At the r2SCAN level, orthorhombic CaPtPdGa5 (Imm2, orthorhombic) shows a cell length a of 3.984 Å, a b-axis length of 7.337 Å, a c of 9.921 Å, a crystal density of 7.904 g/cc, an average nearest-neighbour interatomic distance of 2.558 Å and a min. internuclear distance of 2.409 Å.

According to r2SCAN, lanthanum incorporated on the yttrium sublattice (La_{Y}) in tetragonal Y2MnS4 (I41/amd, tetragonal) (1 in every 8 substituted) has a cell length a of 7.887 Å, a c of 11.15 Å, an average distance from the dopant site to its 6 nearest neighbors of 2.859 Å and a volumetric strain based on volume per atom of 1.686 %.

At the r2SCAN level, palladium incorporated on the platinum sublattice (Pd_{Pt}) (next to 4 Cu and 8 Pt) in tetragonal WPt6Cu (P4/mmm, tetragonal) (1 in every 24 substituted) shows a cell length a of 3.933 Å, a c of 7.669 Å, an average distance from the dopant site to its 12 nearest neighbors of 2.766 Å and a volumetric strain based on volume per atom of -0.050 %.

At the r2SCAN level, Ga substituting for Si (next to 2 Ge and 2 Si) in SnGe3Si6 (I-4m2) (1 in 30) shows a cell length a of 3.966 Å, a c of 28.25 Å, an average distance from the dopant site to its 4 nearest neighbors of 2.424 Å and a volumetric strain based on volume per atom of 0.280 %.

According to r2SCAN, trigonal CV2 (P-3m1, trigonal) has a cell length a of 2.876 Å and a c of 4.502 Å. When it is measured, a = 2.906, c = 4.597 Å (Mo2C type, pseudohexagonal).

According to r2SCAN, antimony incorporated on the silicon sublattice (Sb_{Si}) in monoclinic Ag2In2SiS6 (Cc, monoclinic) (1 in every 4 substituted) has a cell length a of 12.32 Å, a b-axis length of 7.253 Å, a c of 12.30 Å, an average distance from the dopant site to its 4 nearest neighbors of 2.441 Å and a volumetric strain based on volume per atom of 2.018 %.

According to r2SCAN, TiCrAl6 (P4/mmm) has a cell length a of 3.824 Å and a c of 8.284 Å.

According to r2SCAN, monoclinic Ba2Pd6SnSb (C2/m, monoclinic) has a cell length a of 12.92 Å, a b-axis length of 5.769 Å and a c of 8.763 Å.